Crystal  Case  Method  Remark  Length of the new Mo-Ge bond in the product [Å]
Si₀.₅Ge₀.₅(100) with OH on each dimer's Si and H on its Ge, on alternate sides of the row  reaction Ge-H* + MoO2Cl2 → Ge-MoO2Cl* + HCl, surface cell area 1.22 nm²  r²SCAN+rVV10  one random arrangement of the alloy; other bonds change too  2.63